Computed values

Hf4Bi3Sb5 [Fmm2] was studied in r2SCAN meta-GGA, where its density equals 10.69 g/cm³, its mean distance to the nearest neighbour equals 3.031 Å, its lattice constant a equals 8.391 Å, its lattice constant b equals 8.394 Å, its lattice constant c equals 17.19 Å and its mean distance from Sb to its 5 nearest neighbours equals 3.041 Å.